Calculated properties

At the r2SCAN level, Sc4Ru2ZnGa [R-3m] shows a ρ × λ (worst axis) of 13.2 ×10⁻¹⁶ Ω m².

According to r2SCAN, PtRhNiHf [Pmmm, No. 47] has an intensity reflection coefficient at 450 nm of 61 %, an intensity reflection coefficient at 550 nm of 55 %, an intensity reflection coefficient at 633 nm of 53 % and an intensity reflection coefficient at 650 nm of 53 %.